Ru impurity at the Σ9 (114)[1-10] symmetric tilt grain boundary in face-centered cubic Cu, solute on the Cu site 3.6 Å away from the interface plane, boundary area of 1.08 nm² per solute atom; r2SCAN (remark: this method missed its lab check); energy of the segregated solute minus that of the solute on a substitutional site in bulk Cu -0.05 eV